{"formula": "HF2⁻-induced splitting of SiF3-OSi(OH)3 (SiO2 model cluster) at its Si–O bond under aqueous conditions", "case": "associative attack at 1 molar etchant, with 4 more water molecules included explicitly", "xc": "B3LYP-D4/C-PCM", "remark": "this method missed its lab check", "ΔG at 25 °C from the lower to the upper of the two points defining the ωB97M-V barrier [kJ/mol]": 24.1}